Calculated properties

Calculations on Mg₂Sc₂Ni [Fmmm] with GGA-PBEsol yield a density of states within about 0.4 eV of the Fermi energy of 0.703 states/eV per atom.

Calculations on Sn substituting for Bi in La3CoBi [I4/mcm] (1 in 6) with r2SCAN+SOC yield a density of states within about 0.4 eV of the Fermi energy of 0.634 states/eV per atom.

With r2SCAN+D3(BJ), we obtain for Cd₅HgO₆ [C2/m] an average distance between Hg and its 2 nearest neighbours of 2.410 Å and an average distance between Cd and its 2 nearest neighbours of 2.332 Å.

Calculations on the Zr₃CoNi₂Al₃ (101̄0) surface [P6̄2m] (17.6 Å film) with HSE12 yield an electron work function of 3.71 eV.

With r²SCAN, we obtain for TiVCoAl [F4̄3m] a unit-cell parameter a of 6.008 Å, a mass per unit volume of 5.658 g/cm³, an average distance from each atom to its closest neighbor of 2.602 Å and a minimum distance between any two atoms of 2.602 Å.

Calculations on the YGaF₆ (001) surface [Fm3̄m] (8.1 Å film) with r2SCAN+D3(BJ)-ATM yield a surface energy of 0.73 J/m^2.

Calculations on Hf₂Ni₄ZnGa [P3̄m1] with GGA-PBEsol yield a ΔH_f of -0.53 eV per atom.

With mBEEF, we obtain for a neutral Y interstitial in Y8GaAl2 [P-1] (33-atom cell, from the pure elements) (remark: doubtful: it includes the strain energy of another functional's geometry) a defect formation enthalpy ΔH_f of 1.71 eV.